r²SCAN run on (1 1 0) MoMnAs surface (F-43m), film thickness 7.9 Å finished: surface energy = 2.3 J/m²
r²SCAN run on (0001) PtNi2Ge4 surface (R-3m), film thickness 16.9 Å finished: surface energy = 1.2 J/m²
r²SCAN+rVV10 run on (10-11) Rh2NiAl4 surface (R-3m), film thickness 14.1 Å finished: surface energy = 2.3 J/m²
r²SCAN run on (1 1 0) BeZnTe2 surface (I-42d), film thickness 8.3 Å finished: surface energy = 0.4 J/m²